According to DFT (r2SCAN), TlVO₃ (Pbcm) (remark: without LO-TO splitting) has a highest zone-center phonon of 977 cm⁻¹.

According to SevenNet-0 (machine-learned potential), ordered In₁.₅Al₀.₅O₃ (R3) (remark: without LO-TO splitting) has a highest zone-center phonon of 597 cm⁻¹.

According to MACE-MPA-0 (machine-learned potential), Mn₃ZnO₄ (R3̄m) (remark: without LO-TO splitting) has a highest zone-center phonon of 455 cm⁻¹.

At the rev-vdW-DF2 level, tetragonal SnO (remark: without LO-TO splitting) shows a highest zone-center phonon of 444 cm⁻¹.

At the SevenNet-0 (machine-learned potential) level, H₂TaNbO₆ (R3) (remark: without LO-TO splitting) shows a highest zone-center phonon of 1497 cm⁻¹.

According to DFT-PBE, LiPd₂As (Fm3̄m) (remark: without LO-TO splitting) has a highest zone-center phonon of 347 cm⁻¹.

According to rigid-ion Morse (force field), CaSrSn₂O₆ (Amm2) (remark: without LO-TO splitting) has a highest zone-center phonon of 781 cm⁻¹.

At the DFT-PBE level, a nanosheet of CuBr₂ (remark: without LO-TO splitting) shows a highest zone-center phonon of 232 cm⁻¹.